Calculations on W5S6Se4 (space group Cm) (-2.4% biaxial strain in the (001) plane, other dimensions held) with r²SCAN+D3(BJ) yield a calculated smallest direct gap of 1.538 eV. Calculations on ordered Sn0.125Si0.875 (space group No. 215) (under biaxial strain of +1% in the (001) plane) with DFT (PBE) yield an energy relative to the unstrained cell of 1.961 meV/atom and a mean in-plane stress, positive in tension of 1.412 GPa.